- monoclinic Ga2Sr3 in C2/c: r²SCAN intensity reflection coefficient at 450 nm 46 %, intensity reflection coefficient at 550 nm 53 %, intensity reflection coefficient at 633 nm 56 %, intensity reflection coefficient at 650 nm 57 %
- tetragonal CuYSbO in P4/nmm: r²SCAN Drude plasma energy ħΩ_p 4.26 eV, √⟨v_F²⟩ 8.19 ×10⁵ m/s, electrical resistivity times electron MFP 23.3 ×10⁻¹⁶ Ω m², minimum unscreened plasma frequency 0.46 eV, largest principal plasma frequency 5.20 eV, ρ × λ (best axis) 15.6 ×10⁻¹⁶ Ω m²
- monoclinic Zr8C2N3 in C2/m: r²SCAN V_zz at the C nucleus 0.38 ×10²¹ V/m², EFG asymmetry (C) 0.19
- Mn3SnO8 in P63mc: r2SCAN+U C11 288 GPa, C12 92.6 GPa, C13 88.6 GPa, C33 203 GPa, C44 61.1 GPa
- hexagonal Ir6WZr in P-6m2: r²SCAN B_0 331 GPa
- rhombohedral Sb4Te2Se in R-3m: r2SCAN+rVV10 Drude plasma energy ħΩ_p 0.68 eV, √⟨v_F²⟩ 3.99 ×10⁵ m/s, electrical resistivity times electron MFP 467 ×10⁻¹⁶ Ω m², minimum unscreened plasma frequency 0.48 eV, largest principal plasma frequency 0.76 eV, ρ × λ (best axis) 383 ×10⁻¹⁶ Ω m²
- trigonal AgScPo2 in P-3m1: r2SCAN+rVV10 basal-plane hole effective mass 0.15 mₑ, c-axis hole effective mass 0.63 mₑ
- C9H9BrN2O4 in P-1: r2SCAN+rVV10 m*_DOS (electrons) 7.8 mₑ, effective conduction band density of states (300 K) 5.4e+20 per cm³, energy distance from the lowest conduction band to the next 0.02 eV, effective hole mass 16 mₑ, m_dh* 8.6 mₑ, effective density of states for holes at T = 300 K 6.3e+20 per cm³
- Pr2Co15Al2 in R-3m: r²SCAN elastic shear modulus 52.4 GPa, Young's modulus 140 GPa, Poisson coefficient 0.34, crystal density 8.02 g/cm³, bulk modulus (K) 145 GPa, universal anisotropy index A^U 0.73
- hexagonal In3Rh2NiY3 in P-62m: r²SCAN Y 4d PDOS at E_F (states/eV/Y atom) 0.54, Ni 3d PDOS at E_F (states/eV/Ni atom) 0.60, Rh 4d PDOS at E_F (states/eV/Rh atom) 0.35, In 5s PDOS at E_F (states/eV/In atom) 0.030, In 5p PDOS at E_F (states/eV/In atom) 0.53
- orthorhombic PuK2CsCl5 in Immm: HSE computed direct band gap 0.82 eV
- monoclinic Rb2HAsO4·2H2O in P21/c: r²SCAN Rb 4p PDOS per atom integrated over occupied states 6.0, VBM-referenced center of mass of the occupied Rb 4p partial DOS -8.42 eV, H 1s PDOS per atom integrated over occupied states 0.4, VBM-referenced center of mass of the occupied H 1s partial DOS -6.07 eV, As 4s PDOS per atom integrated over occupied states 0.5, VBM-referenced center of mass of the occupied As 4s partial DOS -7.80 eV
- monoclinic PdTa2Se7 in C2/m: r2SCAN+rVV10 DOS(E_F) 0.099 per eV per atom
- tetragonal BiSn2Ga in P4/mmm: r2SCAN+rVV10 ⟨q_Bader⟩(Ga) 0.03 e, ⟨q_Bader⟩(Sn) 0.05 e, ⟨q_Bader⟩(Bi) -0.12 e
- hexagonal Bi2In6Pt in P-62m: r2SCAN+rVV10 average Bader volume of Pt 24.7 Å^3, average Bader volume of In 24.1 Å^3, average Bader volume of Bi 32.7 Å^3
- monoclinic La6Ge2PTe3 in C2/m: r2SCAN+rVV10 Re(ε) at 633 nm 6.6, imaginary relative permittivity (2nk) at 633 nm 5.9